Crystal	Case	Functional	Remark	BE(C 1s) relative to E_vac of the surface prior to adsorption (single-line experimental calibration) [eV]
amorphous HfO2 surface at a coverage of 6.7 OH per nm²	C atom (in C12H29N3Ta; bonded to 3 H and C; one of 7 alike) of the adsorbed product of the step O-H* + Ta(NtBu)(NEt2)3 → O-Ta(NtBu)(NEt2)2* + HNEt2, coverage 0.84 per nm²	PBEsol ΔSCF on r2SCAN+rVV10 geometries	its lab check passed, but had no case like this; one small patch, and a learned potential made the glass; the product may have lower forms	289.00
dehydrated a-SiO2 surface carrying free OH groups (1.4 per nm²) alongside strained, exposed Si atoms	C atom (bonded to H and 2 C; one of 5 alike) of intact adsorbed SiPh(OMe)3, coverage 0.69 per nm²	HSE06 ΔSCF on r2SCAN+rVV10 geometries	its lab check passed, but had no case like this; one small patch, and a learned potential made the glass; the surface is metastable, as it has a lower form; at best metastable, as a reacted form is lower	290.95